vanadium dioxide(R), (001)-oriented surface, 6.8 Å slab / DFT (LDA) / surface energy 1.67 J/m²
fluorite-type purple plague, (110)-oriented surface, 10.7 Å slab / DFT (PBEsol) (remark: doubtful: it includes the strain energy of another functional's geometry) / surface energy 1.33 J/m²